Calculated properties

crystal & symmetry & theory & d(log moment)/d(log volume) & bulk modulus B [GPa] \\
\hline
Sc2Co6B & I4/mmm & r2SCAN meta-GGA & 2.01 & 154 \\